Computed values

[RPBE on r²SCAN geometries] tetragonal tantalum (P4₂/mnm), Cr interstitial (remark: not checked against measurements): solution energy of Cr relative to bulk Cr = 2.46 eV
[PBEsol on r²SCAN geometries] orthorhombic iridium monosilicide (Pnma), Mn at the Si position, element-rich limits at μi = μi(pure element) or where a vacancy formation energy reaches zero, other compounds neglected (remark: not checked against measurements): heat of solution of bulk manganese at the Ir-rich limit = 1.11 eV, heat of solution of bulk manganese at the Si-rich limit = 2.57 eV
[r²SCAN on r²SCAN+rVV10 geometries] GeO₂ with an amorphous structure, one H2O molecule, min.-energy site, 1 cell, d(center–nearest atom) = 2.4 Å in pristine glass, min. contact d(H···O) = 1.77 Å (remark: not checked against measurements; a learned potential made the glass): solution energy E_sol (gas-phase reference, negative = bound) = -0.73 eV
[RPBE on rescaled r²SCAN geometries] tetragonal molybdenum disilicide (I4/mmm), bound P–vacancy pair, with the vacancy on the Si site,, 5 Mo and 9 Si around the P atom, energy to form the vacancy counted, P2 gas as the P source, removed Si placed in a pure Si reservoir (remark: not checked against measurements; vacancy energies converge slowly with the cell's size in this crystal): solution energy E_sol excluding zero-point energy = -0.34 eV, energy of dissolution (r2SCAN ZPVE included) = -0.31 eV
[PBEsol on r²SCAN geometries] gallium interstitial in amorphous NbN, seeded in the largest open-volume sites and relaxed, site-averaged (remark: not checked against measurements; a learned potential made the glass; an estimate, as the glass settled further at some sites): solution energy relative to bulk Ga = 0.58 eV
[PBEsol on r²SCAN geometries] tetragonal Nb₄N₃ (I4/mmm), Si interstitial (remark: not checked against measurements): solution energy of Si relative to bulk Si = 2.84 eV
[PBEsol on r²SCAN geometries] hexagonal Ti₂AlN (P6₃/mmc), Au interstitial (remark: not checked against measurements): solution energy of Au relative to bulk Au = 1.47 eV
[r2SCAN] cubic purple plague (Fm-3m), Ta at the Au position (remark: not checked against measurements): solution energy of Ta relative to bulk Ta and bulk Au = 4.30 eV
[PBEsol on r²SCAN geometries] nickel interstitial in amorphous Zr₂Al₂O₇, charge -1, Fermi level at the gap centre, ⟨lowest-energy site⟩ averaged over the simulation cells (remark: not checked against measurements; a learned potential made the glass; charge or spin leaves the guest in some cells): solution energy relative to bulk Ni = 3.74 eV, dissolution energy with respect to a free Ni atom = -1.72 eV
[optB86b-vdW on r²SCAN geometries] cubic OsAl (Pm-3m), Ga at the Os position (remark: not checked against measurements): solution energy of Ga relative to bulk Ga and bulk Os = 0.45 eV
[RPBE on rescaled r²SCAN geometries] hexagonal tantalum disilicide (P6₂22), bound Cl–vacancy pair, with the vacancy on the Si site,, 5 Ta and 7 Si around the Cl atom, energy to form the vacancy counted, Cl₂ gas as the Cl source, removed Si placed in a pure Si reservoir (remark: not checked against measurements): solution energy E_sol excluding zero-point energy = 3.16 eV, energy of dissolution (r2SCAN ZPVE included) = 3.19 eV
[r2SCAN] cubic cobalt disilicide (Fm-3m), F interstitial, lowest-energy site, F coordinated by 2 Si, host Co atoms relaxed off their lattice sites, F₂(g) reference (remark: not checked against measurements): solution energy E_sol excluding zero-point energy = -0.72 eV, heat of solution with zero-point correction = -0.71 eV
[RPBE on r²SCAN geometries] tetragonal Ti₂CN (I4₁/amd), Ca at the Ti position, alloy with an ordered atomic arrangement (remark: not checked against measurements): solution energy of Ca relative to bulk Ca and bulk Ti = 3.55 eV
[PBEsol on r²SCAN geometries] an extra Rh atom in amorphous Si4O5N2, charge +2, Fermi level at mid-gap, mean over cells' lowest sites (remark: not checked against measurements; a learned potential made the glass): solution energy relative to bulk Rh = 5.33 eV, dissolution energy with respect to a free Rh atom = -1.35 eV
[RPBE on r²SCAN geometries] ZrC (Fm-3m), Sc on Zr's site, rich limits set by the pure elements or spontaneous vacancies, ignoring other compounds (remark: not checked against measurements): heat of solution of bulk scandium at the Zr-rich limit = 0.02 eV, heat of solution of bulk scandium at the C-rich limit = -0.86 eV
[RPBE on r²SCAN geometries] hexagonal niobium diboride (P6/mmm), Sn at the Nb position (remark: not checked against measurements): solution energy of Sn relative to bulk Sn and bulk Nb = 6.67 eV